Calculated properties

Q: What does PBEsol give for Pt$_2$FeNb (P4/mmm) (on the lattice of NbZnPt2)?
A: The magnetic moment per atom is 0.25 Bohr magnetons per atom.

Q: What does r2SCAN give for TlGaOs (I4mm)?
A: The volume is 17.9 Å³/atom.

Task: estimate the HSE06 result for Al$_2$AuNb (P4/mmm) (+1% biaxial strain in the (100) plane).
Answer: average DOS within approximately ±0.2 eV of the Fermi level 0.230 states/eV per atom, average electron speed at the Fermi level 6.402 10⁵ m/s, ΔE vs. the undeformed cell 2.322 meV per atom and mean in-plane stress (negative in compression) 2.363 GPa

Q: What does HSE06 give for Nb$_2$Ti (Fd$\bar{3}$m) (on the lattice of TiW2)?
A: The computed E$_g$ is 0.00 eV.

Q: What does PBEsol give for NbHfBN (R3m)?
A: The density is 10.38 g/cc, the average nearest-neighbor distance is 2.262 Å, the cell length a is 3.218 Å, the c is 15.84 Å and the average distance from the B site to its 6 nearest neighbors is 2.292 Å.

Q: What does WC give for GaPbTlF$_6$ (P3)?
A: The m$_e$* is 0.70 m0.

Q: What does optPBE-vdW give for Na2Rh (Fm-3m) (remark: without LO-TO splitting)?
A: The highest-frequency Γ mode without LO–TO splitting is 162 cm⁻¹.

Task: estimate the MACE-MPA-0 (machine-learned potential) result for Hf$_2$CSn (R$\bar{3}$m).
Answer: ΔE$_f$ -0.80 eV per atom